First-principles data

[r2SCAN with spin–orbit coupling] AgHg2InSe4 in Cm, electrons (remark: The undoped crystal's own electrons and holes change the coefficient by 10 μV/K or more up to 10¹⁸ per cm³ at 300 K, up to 10¹⁹ at 600 K and up to 10¹⁹ at 900 K, and the second set's often at heavier doping and lower temperature too. Those values hang on the gap, and on giving electrons and holes the same relaxation time. r2SCAN usually makes a gap too narrow. HSE06 gives these bands a gap of 0.23 eV): thermoelectric power (TEP) at 900 K with doping of 1e+18 per cubic centimetre = -43 uV/K, thermoelectric power (TEP) at 900 K with doping of 1e+19 per cubic centimetre = -58 uV/K, thermoelectric power (TEP) at 900 K with doping of 1e+20 per cubic centimetre = -63 uV/K
[r2SCAN with spin–orbit coupling] CaLa₂O₄ in Pnma, conduction electrons: thermoelectric power (TEP) at 900 K with doping of 1e+18 per cubic centimetre = -670 uV/K, thermoelectric power (TEP) at 900 K with doping of 1e+19 per cubic centimetre = -472 uV/K, thermoelectric power (TEP) at 900 K with doping of 1e+20 per cubic centimetre = -276 uV/K, thermoelectric power (TEP) at 900 K with doping of 1e+21 per cubic centimetre = -95 uV/K
[r2SCAN with spin–orbit coupling] CsSmO2 in P63/mmc, holes: thermoelectric power (TEP) at 900 K with doping of 1e+18 per cubic centimetre = 899 uV/K, thermoelectric power (TEP) at 900 K with doping of 1e+19 per cubic centimetre = 701 uV/K, thermoelectric power (TEP) at 900 K with doping of 1e+20 per cubic centimetre = 503 uV/K, thermoelectric power (TEP) at 900 K with doping of 1e+21 per cubic centimetre = 307 uV/K
[r2SCAN with spin–orbit coupling] Zn₂GeSiAs₄ in I4̄, conduction electrons (remark: The undoped crystal's own electrons and holes change the coefficient by 10 μV/K or more up to 10¹⁸ per cm³ at 900 K, and the second set's often at heavier doping and lower temperature too. Those values hang on the gap, and on giving electrons and holes the same relaxation time. r2SCAN usually makes a gap too narrow. HSE06 gives these bands a gap of 1.34 eV): thermoelectric power (TEP) at 900 K with doping of 1e+18 per cubic centimetre = -535 uV/K, thermoelectric power (TEP) at 900 K with doping of 1e+19 per cubic centimetre = -358 uV/K, thermoelectric power (TEP) at 900 K with doping of 1e+20 per cubic centimetre = -194 uV/K, thermoelectric power (TEP) at 900 K with doping of 1e+21 per cubic centimetre = -95 uV/K
[HSE06 with spin–orbit coupling] ordered Ge₀.₁₈₇₅Si₀.₈₁₂₅ in P1, conduction electrons: thermoelectric power (TEP) at 900 K with doping of 1e+18 per cubic centimetre = -618 uV/K, thermoelectric power (TEP) at 900 K with doping of 1e+19 per cubic centimetre = -447 uV/K, thermoelectric power (TEP) at 900 K with doping of 1e+20 per cubic centimetre = -254 uV/K, thermoelectric power (TEP) at 900 K with doping of 1e+21 per cubic centimetre = -97 uV/K
[HSE06 with spin–orbit coupling] Mg2HfO4 in C2/m, holes: thermoelectric power (TEP) at 900 K with doping of 1e+18 per cubic centimetre = 779 uV/K, thermoelectric power (TEP) at 900 K with doping of 1e+19 per cubic centimetre = 581 uV/K, thermoelectric power (TEP) at 900 K with doping of 1e+20 per cubic centimetre = 387 uV/K, thermoelectric power (TEP) at 900 K with doping of 1e+21 per cubic centimetre = 217 uV/K
[HSE06 with spin–orbit coupling] Sr5Te4Se in I4/mmm, electrons: thermoelectric power (TEP) at 900 K with doping of 1e+18 per cubic centimetre = -620 uV/K, thermoelectric power (TEP) at 900 K with doping of 1e+19 per cubic centimetre = -422 uV/K, thermoelectric power (TEP) at 900 K with doping of 1e+20 per cubic centimetre = -231 uV/K, thermoelectric power (TEP) at 900 K with doping of 1e+21 per cubic centimetre = -79 uV/K
[HSE06 with spin–orbit coupling] terlinguaite (Hg₂OCl), conduction electrons: thermoelectric power (TEP) at 900 K with doping of 1e+18 per cubic centimetre = -723 uV/K, thermoelectric power (TEP) at 900 K with doping of 1e+19 per cubic centimetre = -524 uV/K, thermoelectric power (TEP) at 900 K with doping of 1e+20 per cubic centimetre = -326 uV/K, thermoelectric power (TEP) at 900 K with doping of 1e+21 per cubic centimetre = -132 uV/K
[HSE06 with spin–orbit coupling] β-LiAl in Fd-3m, electrons: thermoelectric power (TEP) at 900 K with doping of 1e+18 per cubic centimetre = -22 uV/K, thermoelectric power (TEP) at 900 K with doping of 1e+19 per cubic centimetre = -22 uV/K, thermoelectric power (TEP) at 900 K with doping of 1e+20 per cubic centimetre = -28 uV/K, thermoelectric power (TEP) at 900 K with doping of 1e+21 per cubic centimetre = -64 uV/K
[HSE06 with spin–orbit coupling] BaLa₂MgO₅ in Immm, conduction electrons: thermoelectric power (TEP) at 900 K with doping of 1e+18 per cubic centimetre = -656 uV/K, thermoelectric power (TEP) at 900 K with doping of 1e+19 per cubic centimetre = -458 uV/K, thermoelectric power (TEP) at 900 K with doping of 1e+20 per cubic centimetre = -266 uV/K, thermoelectric power (TEP) at 900 K with doping of 1e+21 per cubic centimetre = -107 uV/K
[r2SCAN with spin–orbit coupling] Ba₂BiNbO₆ in R3̄, conduction electrons: thermoelectric power (TEP) at 900 K with doping of 1e+18 per cubic centimetre = -675 uV/K, thermoelectric power (TEP) at 900 K with doping of 1e+19 per cubic centimetre = -477 uV/K, thermoelectric power (TEP) at 900 K with doping of 1e+20 per cubic centimetre = -284 uV/K, thermoelectric power (TEP) at 900 K with doping of 1e+21 per cubic centimetre = -118 uV/K
[r2SCAN with spin–orbit coupling] Ba₂SrUO₆ in P2₁/c, p-type transport: thermoelectric power (TEP) at 900 K with doping of 1e+18 per cubic centimetre = 836 uV/K, thermoelectric power (TEP) at 900 K with doping of 1e+19 per cubic centimetre = 638 uV/K, thermoelectric power (TEP) at 900 K with doping of 1e+20 per cubic centimetre = 439 uV/K, thermoelectric power (TEP) at 900 K with doping of 1e+21 per cubic centimetre = 241 uV/K
[HSE06 with spin–orbit coupling] Hf₃SiO₈ in I4̄2m, p-type transport: thermoelectric power (TEP) at 900 K with doping of 1e+18 per cubic centimetre = 854 uV/K, thermoelectric power (TEP) at 900 K with doping of 1e+19 per cubic centimetre = 655 uV/K, thermoelectric power (TEP) at 900 K with doping of 1e+20 per cubic centimetre = 457 uV/K, thermoelectric power (TEP) at 900 K with doping of 1e+21 per cubic centimetre = 260 uV/K
[HSE06 with spin–orbit coupling] ordered ZnTe₀.₅Se₀.₅ in I4̄2d, p-type transport: thermoelectric power (TEP) at 900 K with doping of 1e+18 per cubic centimetre = 640 uV/K, thermoelectric power (TEP) at 900 K with doping of 1e+19 per cubic centimetre = 443 uV/K, thermoelectric power (TEP) at 900 K with doping of 1e+20 per cubic centimetre = 252 uV/K, thermoelectric power (TEP) at 900 K with doping of 1e+21 per cubic centimetre = 102 uV/K
[HSE06 with spin–orbit coupling] PdSnSe₄ in C2/m, conduction electrons: thermoelectric power (TEP) at 900 K with doping of 1e+18 per cubic centimetre = 14 uV/K, thermoelectric power (TEP) at 900 K with doping of 1e+19 per cubic centimetre = -83 uV/K, thermoelectric power (TEP) at 900 K with doping of 1e+20 per cubic centimetre = -313 uV/K, thermoelectric power (TEP) at 900 K with doping of 1e+21 per cubic centimetre = -165 uV/K
[r2SCAN with spin–orbit coupling] Li2In2SiS6 in Cc, holes: thermoelectric power (TEP) at 900 K with doping of 1e+18 per cubic centimetre = 754 uV/K, thermoelectric power (TEP) at 900 K with doping of 1e+19 per cubic centimetre = 555 uV/K, thermoelectric power (TEP) at 900 K with doping of 1e+20 per cubic centimetre = 358 uV/K, thermoelectric power (TEP) at 900 K with doping of 1e+21 per cubic centimetre = 170 uV/K